Calculated properties

Formula & Case & Theory & Remark & Quadrupole coupling C_Q of ⁷¹Ga [MHz] \\
\hline
InGaZnO$_4$ in the amorphous state & Ga atom (bonded to 4 O; 3.27 Å from the defect) at an O vacancy holding one H (charge +1; as H on metal; the missing O was bonded to 3 In and 1 Ga; nearest metals Ga at 1.9 Å, In at 2.2 Å, In at 2.4 Å, In at 2.6 Å and Ga at 3.6 Å) & LAK on r2SCAN geometries & such values missed their lab check; a learned potential made the glass & 12.6 \\